{"formula": "LaSeO3F", "sg": "P-1", "xc": "r2SCAN", "hole effective mass (harmonic mean over directions) [m_e]": 2.219}
{"formula": "K2PdTe2", "sg": "Immm", "xc": "LDA", "remark": "doubtful: the gap is so narrow that the bands may be inverted", "hole effective mass (harmonic mean over directions) [m_e]": 0.425}
{"formula": "Zn6Sb3AsO12", "sg": "Pc", "xc": "HSE06", "remark": "doubtful", "hole effective mass (harmonic mean over directions) [m_e]": 5.076}
{"formula": "UO2F2", "sg": "R-3m", "xc": "SOGGA", "hole effective mass (harmonic mean over directions) [m_e]": 3.939}
{"formula": "PbMn2Br6", "sg": "C2/m", "case": "free-standing 2D crystal, layer count 1", "xc": "r2SCAN+D3(BJ)", "remark": "doubtful", "hole effective mass (harmonic mean over directions) [m_e]": 0.894}
{"formula": "MgGaAlS3Te", "sg": "P1", "xc": "mBJ", "hole effective mass (harmonic mean over directions) [m_e]": 1.637}
{"formula": "AsSe2", "sg": "C2/m", "case": "free-standing 2D crystal, 2L", "xc": "r2SCAN+rVV10", "hole effective mass (harmonic mean over directions) [m_e]": 0.282}
{"formula": "Ba3PbO4", "sg": "Amm2", "xc": "rev-vdW-DF2", "hole effective mass (harmonic mean over directions) [m_e]": 0.378}